DFT results

Task: estimate the PET-MAD-S 1.6 (machine-learned potential) result for ThCu2Ge2 in P4/nmm.
Answer: bulk elastic modulus 112 GPa

Q: What does PET-OMat-S (machine-learned potential) give for orthorhombic HfCoRuSi2 in #67?
A: The bulk elastic modulus is 186 GPa.